| Crystal | Symmetry | System | Functional | Remark | Result |
|---|---|---|---|---|---|
| Ba₂MgBiSb | Cmc2₁, no. 36 | carbon dopant on an antimony site, in the growth limit that most favours this defect | r²SCAN+rVV10 with HSE06 band edges | - | defect formation energy at mid-gap 3.57 eV |
| (In₀.₁₀₄Sc₀.₈₉₆)₂O₃ | Ia3̄, no. 206 | random solid solution | DFT-r2SCAN | - | energy of mixing 9.8 meV atom⁻¹; symmetric Margules parameter W 0.262 eV per shared site; mass per unit volume 4.21 g cm⁻³; relative volume deviation from Vegard's law 0.1 % |
| Nd(IO₃)₃ | P2₁/c, no. 14 | interstitial oxygen | r²SCAN with HSE06 band edges | - | ZPL energy for hole capture by the -1 charge state 2.70 eV; relaxation energy for hole capture in charge state -1 2.43 eV |
| MgGeSb2 | I-42d | Mg vacancy, in the growth that favours it most | r²SCAN+rVV10 with HSE06 band edges | further charges may be stable | formation energy in the 0 charge state with the Fermi level at the valence band maximum 1.48 eV; formation energy in the -1 charge state with the Fermi level at the valence band maximum 1.73 eV; formation energy in the -2 charge state with the Fermi level at the valence band maximum 1.91 eV |